Simulation summary

Task: estimate the r²SCAN result for a (010)-oriented Cs$_3$PdPb$_4$ surface [Pmmn, no. 59].
Answer: workfunction 1.14 eV